Within r²SCAN with HSE06 band edges, Mn_i in cubic ordered AlSb0.125As0.875 (F-43m) (chemically ordered alloy) (remark: a lower state may be missing; such peaks were too low in GaN) is found to have a luminescence band maximum for radiative capture of a hole by the defect with charge +1 of 0.95 eV. Al(C2H5)(hfac) adsorbed on Al/Cu-terminated θ-CuAl2(101) (hfac: hexafluoroacetylacetonate) was studied in RPBE//rev-vdW-DF2 (remark: the same calculation in rev-vdW-DF2 missed its lab check), where its ΔE_f (vs. Al(s), CH4(g), H2O(g), HF(g), H2(g)) equals 11.17 eV. The reaction O-H* + SiH3(NsBu2) → O-SiH2(NsBu2)* + H2 (first ligand exchange; NsBu2 = di-sec-butylamido) on α-cristobalite SiO2(101) surface with 4.9 single silanol groups/nm² (simulation box cross-sectional area: 1.63 nm2) was studied in transition-state theory on r²SCAN+rVV10 (remark: this method missed its lab check on barriers), where its log_10 k(100 °C) for barrier crossing by the adsorbed reactant (k in s⁻¹) equals -6.9, its log_10 k(200 °C) for barrier crossing by the adsorbed reactant (k in s⁻¹) equals -2.9, its log_10 k(300 °C) for barrier crossing by the adsorbed reactant (k in s⁻¹) equals -0.3 and its log_10 k(400 °C) for barrier crossing by the adsorbed reactant (k in s⁻¹) equals 1.5. the reaction Mo(HN(CH3)2)(N(CH3)2)2(NH2)* → Mo(N(CH3)2)2(NH2)* + HN(CH3)2* on Mo/N-terminated β-Mo2N(001) was studied in harmonic transition-state theory on optB88-vdW//rev-vdW-DF2 (remark: the same calculation in rev-vdW-DF2 missed its lab check on barriers; the program warned about an electronic state; only an estimate, as no saddle converged), where its log10 of the rate constant of the forward reaction in s⁻¹ at 200 °C equals 5.2, its log10 of the rate constant of the forward reaction in s⁻¹ at 300 °C equals 6.7, its log10 of the rate constant of the forward reaction in s⁻¹ at 400 °C equals 7.8 and its log10(k_rev/s⁻¹) at 300 °C, per site at unit coverages equals 0.7. Mo replacing Sc at the Σ = 11 (113)[1-10] symmetrical tilt grain boundary in Cu3Au-type Al3Sc (1.81 at/nm² of solute) was studied in LAK + Landauer transport (remark: the same calculation in r2SCAN missed its lab check on pure metals' clean boundaries; may not be converged), where its impurity-induced excess boundary resistance (resistance × area) equals -0.13 fΩ m², its RA product equals 1.64 fΩ m², its mean electron reflection probability equals 48.4 % and its area-normalised Landauer conductance, G/A equals 0.2946 ×10¹⁵ S/m². An O atom (bonded to H and O; donating an H bond to O) of intact adsorbed H2O2 on bare (101) surface of anatase TiO2 (at a coverage of 0.86/nm²) was studied in HSE06 ΔSCF on r²SCAN+rVV10 geometries (remark: not checked against measurements; less sure, as electrons probably drifted into a level that the hole pulls down), where its O 1s core-level shift with respect to O bound to H and another O in gaseous H2O2 equals -1.65 eV. Within r²SCAN on r²SCAN+rVV10 geometries, an O atom (in C2H7InNO; bonded to H and In) of the adsorbed product of the step O-In(NMe2)2* + H2O → O-In(NMe2)(OH)* + HNMe2 (earlier: In(NMe2)3 monomer binds at O-H and loses NMe2 as HNMe2) on hydroxylated wurtzite ZnO(0001) (5.6 bridging OH/nm²) (at a coverage of 0.92/nm²) (remark: the slab has an unscreened polarization field; the product may have lower forms) is found to have a Bader effective charge of oxygen in the ground state of -1.24 e, a Bader atomic charge q(O) in the core-hole final state, hole charge counted of -0.74 e and a core-hole-induced increase in the adsorbate's Bader electron count (overestimates CT) of 0.29. the reaction MoH2Cp2(g) + 14 H2(g) → Mo(s) + 10 CH4(g) was studied in rev-vdW-DF2 (remark: this method missed its lab check, putting depositions too far uphill), where its reaction energy (electronic) equals -11.79 eV, its Gibbs free energy of reaction at 200 °C and 1 bar partial pressure of each gas equals -7.29 eV, its Gibbs free energy of reaction at 300 °C and 1 bar partial pressure of each gas equals -6.82 eV and its Gibbs free energy of reaction at 400 °C and 1 bar partial pressure of each gas equals -6.30 eV. Within a mean-field microkinetic model on rev-vdW-DF2 (worse than guessing on published processes), thermal ALD of Rh on Rh(100) from Rh(CH2CHCHCH2)Cp, then CH3OH (doses: 10 Pa for 2 s then 100 Pa for 10 s, with 5 s purges) (remark: this model missed its lab check; the precursor already loosens a ligand as it lands; the model has no sink for the precursor's carbon, so any that stays limits growth; saturation is unsure, as dense layers rebuild the surface; no growth of Rh, with solid C favoured; that may be false, as this functional puts deposition too far uphill) is found to have a net GPC (Rh, 100 °C) of 0.00 atoms/nm², a net GPC (Rh, 200 °C) of 0.00 atoms/nm², a net GPC (Rh, 300 °C) of 0.00 atoms/nm² and a net GPC (Rh, 400 °C) of 0.00 atoms/nm². An O atom (bonded to 3 In and 1 Zn; 2.71 Å from the defect) at an O vacancy holding one H (charge -1; as H on metal; the missing O was bonded to 2 In and 2 Zn; nearest metals Zn at 2.1 Å, Zn at 2.2 Å, In at 2.5 Å, In at 2.5 Å and In at 3.2 Å) in non-crystalline In-Zn oxide of metal composition In:Zn = 2:1 was studied in r2SCAN (remark: not checked against measurements; a learned potential made the glass; the structure isn't a minimum in HSE06; it may ionize in a larger cell; metals trap two of the electrons, and in HSE06 such forms are almost never as stable as charge +1; includes a lasting rearrangement of the glass; without the cell's charged background, about 0.2 eV higher per unit of positive charge; with the core hole its sign may differ), where its O 1s BE shift (initial state only) vs. mean O BE of the defect-free film equals 0.54 eV and its defect-induced initial-state shift in the O 1s binding energy of the same atom equals 0.19 eV. Within CCSD(T) with measured sublimation enthalpies and rev-vdW-DF2's formation energy of the solid, the reaction Ru(acac)2(CO)2(g) + Al(CH3CH(CH2)CH3)3(g) → RuAl(s) + 9/2 CH3C(CH2)CH3(g) + 6 CO(g) + 5/2 H2(g) (acac: acetylacetonate) is found to have a 298 K reaction enthalpy of 4.65 eV. Re migration by the vacancy mechanism in Ta2C (P-3m1) (on Ta's site, paired with a vacancy of Ta) was studied in PBEsol on r²SCAN geometries (remark: not checked against measurements; a structure wasn't relaxed in its final electronic state), where its binding energy of the solute–vacancy pair (positive values mean binding) equals 0.22 eV. an individual Os atom on an uncovered TiN(100) substrate was studied in rev-vdW-DF2 (remark: the same calculation in r2SCAN+rVV10 missed its lab check on metal adatoms), where its energy change on adsorbing an isolated atom on the surface (negative if bound) equals -4.737 eV. Within PBEsol on r²SCAN+rVV10 geometries, a substrate-free HfO2 film 6 cation layers thick, cut parallel to the (001) plane of the antipolar Pbca crystal (hkl with respect to a = 10.0 Å, b = 5.2 Å, c = 5.0 Å, bare surfaces, 1 Ti on Hf sites per 52 Å² supercell, dopants in the first cation layer) (remark: not checked against measurements) is found to have a solution energy E_sol referenced to rutile-phase TiO2 and monoclinic HfO2 of -0.695 eV per Ti and a dopant-induced shift in the vacuum-level step ΔE_vac (dopant side minus far side) of -0.49 eV. Within LAK on r²SCAN geometries, a Ga atom (bonded to 5 O; to 4 O without the defect; 3.71 Å from the defect) at an O vacancy with one H 2.4 Å away (charge -1; as H on metal; the missing O was bonded to 1 In and 2 Ga; the metals nearest to the vacant site are Ga at 1.3 Å, In at 1.9 Å, Ga at 2.2 Å, Ga at 3.6 Å and In at 3.6 Å) in non-crystalline In-Ga oxide of metal composition In:Ga = 1:1 (remark: such values missed their lab check; a learned potential made the glass; metals trap two of the electrons, and in HSE06 such forms are almost never as stable as charge +1) is found to have a quadrupole interaction constant C_Q of the ⁷¹Ga nucleus of -13.5 MHz. Within PBEsol + a Boltzmann size-effect model, C14 YOs2 (P63/mmc) (J ∥ [11-20] on (0001), single crystal, Fuchs-Sondheimer-type diffuse surfaces with p = 0) (remark: not checked against measurements; its bulk resistivity comes from a calculation that missed its lab check; the phonons aren't converged; the lattice has imaginary phonons at 295 K in one or more functionals; the mean free path is too short for Boltzmann transport to be reliable) is found to have a resistivity of a 5 nm wide square wire at 295 K of 109 μΩ·cm, a resistivity of a 10 nm wide square wire at 295 K of 97.3 μΩ·cm and a resistivity of a 20 nm wide square wire at 295 K of 91.7 μΩ·cm. CHF3/hexagonal La2O3(0001) (clean) (coverage 0.83 × 10¹⁴ cm⁻², molecular state) was studied in RPBE-D3//r²SCAN+rVV10 (remark: not checked against measurements), where its E_ads (negative for stable adsorption) equals -0.21 eV. Within B3LYP-D4/C-PCM, the wet-etch step in which aqueous NH2O⁻ breaks the Ge-Si bond of the SiGe cluster model Ge(OH)3-SiH3 (3 additional explicit H₂O, etchant at 1 mol L⁻¹, associative reaction path) (remark: this method missed its lab check; B3LYP-D4 and ωB97M-V disagree, so the saddle may be misplaced; ωB97M-V's barriers for Ge and SiGe are far above those from measured etch rates) is found to have a Gibbs free energy rise ΔG (25 °C, between the two barrier-defining points of ωB97M-V) of 133.9 kJ mol⁻¹. B_Si in 3C-silicon carbide (total magnetization (μB): 1 for q = 0, 0 for q = -1) was studied in r2SCAN (remark: such values missed their lab check), where its accepting-mode phonon energy ħΩ for charge state 0, along the 0/-1 configuration coordinate equals 37 meV, its energy released on relaxing charge state -1 from the equilibrium geometry of charge state 0 to its own equals 1.00 eV, its dimensionless Huang–Rhys coupling constant S for the defect relaxing in charge state -1 from its charge 0 geometry equals 13 and its accepting-mode phonon energy ħΩ for charge state -1, along the 0/-1 configuration coordinate equals 75 meV. Al(CH3)2F(a) → Al(CH3)F(a) + CH3(a) on the platinum (111) surface was studied in rev-vdW-DF2 (remark: this method puts whole depositions too far uphill; a bond is so stretched that an adsorbate may be little more than its pieces), where its energy of reaction with all species adsorbed separately equals -0.47 eV. Cd_Si in zinc-blende Si0.5Ge0.5 (an ordered alloy, charge 0, spin 1, about C3v symmetry, nucleus: Si with 4 Ge at 2.37 to 2.41 Å, 4.79 Å from the atom with the most spin, mean of 3 alike) was studied in HSE06 (remark: the ground state is unsure; probably depends on the cell's size; the isotropic part lacks core polarization), where its ²⁹Si principal hyperfine coupling constant (smallest in magnitude) equals -0.57 MHz, its ²⁹Si A-tensor principal component of second-largest magnitude equals -0.79 MHz and its largest-magnitude principal value of the ²⁹Si hyperfine tensor equals -3.75 MHz. Within HSE06, the H_i–Ba_Hf pair in baddeleyite-type hafnia (spin-1/2 center with charge 0 and roughly C1 symmetry) (remark: this charge is never the stable one) is found to have a total spin population on the Ba atoms of 0.02 electrons, a total spin population on the H atoms of 0.00 electrons, a total spin population on the Hf atoms of -0.03 electrons and a total spin population on the O atoms of 1.01 electrons. Within HSE06, Te_O in corundum (aluminum oxide) (net magnetization 1 μB (q = +3), 0 μB (q = +2), metastable geometry for q = +3) (remark: one charge is never the lowest (negative U)) is found to have an ε(3+/2+) − E_v of 2.11 eV and an E_c − ε(3+/2+) of 6.00 eV. antipolar orthorhombic (Pbca) Hf0.5Zr0.5O2 co-doped with 9.38 cat.% Sc and 9.38 cat.% P (unstressed, disorder represented by a single Hf13Zr13Sc3P3O64 quasirandom cell) was studied in r2SCAN (remark: not checked against measurements), where its calculated E_g (counting any defect levels) equals 4.0 eV. an individual Ge atom on an uncovered MgO(100) substrate was studied in HSE06//r²SCAN+rVV10 (remark: the same calculation in r2SCAN+rVV10 missed its lab check on barriers; assumes that the spin changes freely along the path), where its minimum activation energy for surface diffusion by hopping equals 0.737 eV. An N atom (bonded to 5 Ti at 2.04 to 2.10 Å; 2.3 Å from the defect's centre; 2.2 Å into the electrode from the electrode's outer plane) at a Ti vacancy (in the electrode's outer plane) in a stack of TiN(001)/m-HfO2(010)/TiN(001) stack with 3.7 extra O atoms per nm² was studied in r²SCAN ΔSCF (remark: atoms' shifts narrowly missed their lab check; one small model of the interface; includes a wider rearrangement of the stack; atoms move off their sites), where its N 1s BE (vs. E_F, calibrated to one measured line) equals 396.59 eV and its ΔE_B(N 1s) relative to the electrode-interior average without the defect equals -0.57 eV. the aqueous cleavage of the Si-N bond of Si(NHSiH3)2(NH2)-NH2 (a cluster model of silicon nitride) by H2F3⁻ (3 further explicit waters, etchant at 1 mol/L, associative path) was studied in ωB97M-V/SMD//B3LYP-D4 (remark: this method missed its lab check; another path, with a much lower barrier, may be taken instead; a deeper minimum may come first, from which it would be higher; ωB97M-V's Si-N barriers are far below those from measured etch rates), where its overall free-energy barrier ΔG‡ (25 °C, largest climb from the reactants or any earlier minimum) equals 22.3 kJ mol⁻¹ and its log10 k (Eyring, per bond, k in s⁻¹, 25 °C, 1 M etchant) equals 8.9. Within harmonic transition-state theory on RPBE//rev-vdW-DF2, CH3* scission to CH2* + H* on Si-terminated PtSi (011) (axis convention b < a < c) precovered by 15.8 Si nm⁻² (slab area 1.58 × 10⁻¹⁴ cm² per cell) (remark: the surface itself rearranges; the layer rearranges into a lower form than its reference; an adsorbed state may be short-lived; the barrier may be too high, as the path starts above the reactants' lowest state; the search may have missed a lower arrangement of the layer) is found to have a log10(k_rev/s⁻¹) at 300 °C, per site at unit coverages of -2.7. the reaction SiIN(C(CH3)(NCH(CH3)2))(CH(CH3)2)* → SiN(C(CH3)(NCH(CH3)2))(CH(CH3)2)* + I* on Co/Si-terminated CoSi2(110) was studied in RPBE//rev-vdW-DF2 (remark: not checked against measurements), where its energy of reaction with all species adsorbed separately equals -1.19 eV. Within r²SCAN+rVV10, a surface Cu atom (bonded to H and 9 Cu, and to Al of the adsorbate; 0.1 Å above the adsorbate-free surface's top heavy atom; one of 2 alike) beside intact adsorbed AlH3(NMe3) on adsorbate-free Cu(111) (at a coverage of 1.14/nm²) (remark: at best metastable, as a reacted form is lower) is found to have a d(Cu–H) of 1.60 Å, a shortest Cu–Cu bond of 2.50 Å, a maximum bond distance r_max(Cu–Cu) of 2.61 Å and a Cu(surface)-Al(adsorbate) bond distance of 2.46 Å. A Ga atom (bonded to 5 O; 3.89 Å from the defect) at an O vacancy holding one H (charge +1; as H on metal; the missing O was bonded to 1 In and 2 Ga; nearest metals Ga at 1.8 Å, Ga at 1.9 Å, In at 2.1 Å, Ga at 3.0 Å and Ga at 3.3 Å) in non-crystalline In-Ga oxide of metal composition In:Ga = 1:2 was studied in LAK on r²SCAN geometries (remark: such values missed their lab check; a learned potential made the glass), where its quadrupole interaction constant C_Q of the ⁷¹Ga nucleus equals 9.7 MHz. Within DD-RSH-CAM, Mn on As's site in monoclinic As2Se3 (P21/c) (on the 4e site with 3 Se neighbours at a mean 2.42 Å) (remark: this charge state isn't settled) is found to have a nearest-neighbor Mn-Se distance (charge state +1) of 2.57 Å, a distance of the Mn atom from the lattice site, charge +1 of 0.56 Å, a nearest-neighbor Mn-Se distance (charge state 0) of 2.54 Å, a distance of the Mn atom from the lattice site, charge 0 of 0.40 Å, a nearest-neighbor Mn-Se distance (charge state -1) of 2.55 Å and a distance of the Mn atom from the lattice site, charge -1 of 0.32 Å.